| Formula | Space group | Case | Functional | Remark | Electron affinity [eV] |
|---|---|---|---|---|---|
| zinc-blende Si0.5Ge0.5 | - | (110) facet, H-capped slab of thickness 9.8 Å | LDA | - | 3.65 |
| In2GaP3 | Imm2 | (100) surface, 4.0 Å film | PBE | - | 3.72 |
| BeSnP2 | - | film with its surfaces parallel to the (110) planes, ca. 10 Å thick, in the ordered crystal's own setting, outermost P sites occupied by As | r2SCAN | - | 4.56 |
| GeSn2S3Se3 | Cm, no. 8 | two-dimensional crystal, 2-layer slab | r2SCAN | doubtful | 5.31 |
| GeSiCSn | P3m1, no. 156 | (11-20) facet, thickness t = 3.7 Å | PBE | - | 4.10 |
| In3GaAlSb5 | R3m, no. 160 | (11-20) facet, thickness t = 6.8 Å | r2SCAN | - | 4.48 |
| wolframite-type MnWO4 | - | (001) facet, thickness t = 7.5 Å | PBE | - | 4.22 |
| In2GaP2As | Imm2, no. 44 | (010) facet, thickness t = 6.1 Å | r2SCAN | - | 4.30 |
| Cd2AsCl | P3m1, no. 156 | (11-20) facet, thickness t = 6.6 Å | PBE+D3 | - | 4.22 |
| ordered Ga0.75In0.25N | Cm, no. 8 | (010) facet, thickness t = 6.6 Å | HSE06@PBE | - | 4.23 |
| InAlO3 | Cc, no. 9 | (010) facet, thickness t = 12.3 Å | PBEsol+D3(BJ) | - | 4.52 |
| In2AlPAs2 | Imm2, no. 44 | (010) facet, thickness t = 18.7 Å | SCAN | - | 3.96 |
| Ga2Al3AsSb4 | Imm2, no. 44 | (100) facet, thickness t = 4.3 Å | PBE | - | 4.16 |
| GeSiO4 | Pmn21 | (100) surface, 4.2 Å film | PBE0@PBE | - | 6.16 |
| CsSbF6 | R-3, no. 148 | (11-20) facet, thickness t = 7.6 Å | LDA | - | 4.55 |
| ordered In0.75Ga0.25P | R3m, no. 160 | (11-20) facet, thickness t = 8.2 Å | PBEsol | - | 4.00 |